According to hybrid DFT (HSE06), Ga2Ni2LaMg (P-3m1) (+2.4% (0001) biaxial strain, out-of-plane dimension fixed) has a theoretical band gap of 0.00 eV.

According to DFT-PBEsol, MoCa2SeO8 (I-4) (shear strain of +3.6% between the [110] and [001] directions) has a theoretical band gap of 3.77 eV.

At the HSE12s level, Ru8W (I4/mmm) (shear strain of +4.5% between the [001] and [110] directions) shows a theoretical band gap of 0.00 eV.

According to DFT (LDA), In6AgCuPd8 (I4/mmm) has a theoretical band gap of 0.00 eV.

According to optPBE-vdW, Pb3GeO8 (P2) has a theoretical band gap of 0.00 eV.

At the hybrid DFT (HSE06) level, IrAsTe (Pca2_1) (uniaxial strain ε = -0.75% along [010]) shows a theoretical band gap of 1.40 eV.

At the DFT (LDA) level, ordered Cd0.5Zn0.5S0.75Se0.25 (P3m1) (fixed Mg2Zn2S3Se cell) shows a theoretical band gap of 1.27 eV.

According to WC, PtYb (Pm-3m) (-1.2% (111) biaxial strain) has a theoretical band gap of 0.00 eV.

At the DFT (r2SCAN) level, ZnAu5Ag4 (P2/m) shows a theoretical band gap of 0.00 eV.

At the LAK level, Hf6VSb2 (P-62m) (at 3 GPa) shows a theoretical band gap of 0.00 eV.

At the DFT (r2SCAN) level, In4Al8Fe9 (P1) shows a theoretical band gap of 0.00 eV.

At the hybrid DFT (HSE06) level, CoIn2 (Fddd) (-1.5% uniaxial strain along [001]) shows a theoretical band gap of 0.00 eV.

According to hybrid DFT (HSE06), AuGeSb (F-43m) has a theoretical band gap of 0.00 eV.

According to PBE0, BiIn4As2Sb (C222) (P-4m2 configuration) (remark: doubtful: the k-mesh, or the interpolation on it, may be too coarse) has a theoretical band gap of 0.59 eV.

At the PBEsol+D3(BJ) level, PbBr4 (lead tetrabromide) (C2/c) (at p = 8 GPa) shows a theoretical band gap of 0.76 eV.

At the hybrid DFT (HSE06) level, RhRuZr6 (I4/mmm) (-3.6% (001) biaxial strain, out-of-plane dimension fixed) shows a theoretical band gap of 0.00 eV.